Q: What does rev-vdW-DF2 give for the band of the antisymmetric Si-O stretch of O bonded to La and two Si (one mode per cell) at the reacting site after the step La-O-H* + Hf(NMe2)4 → La-O-Hf(NMe2)3* + HNMe2 (earlier: LaCp3 binds at O-H and loses Cp as CpH, then H2O replaces the grafted group's Cp with OH, releasing CpH (twice)) on hydroxylated (101) face of α-cristobalite SiO2 with 4.9 OH nm⁻² present as single silanols (1.6 nm² per periodic cell) (remark: such values missed their lab check in r2SCAN+rVV10; other bonds also changed, which the equation doesn't show; the product may have lower forms)?
A: The wave number (harmonic) is 1030 cm⁻¹.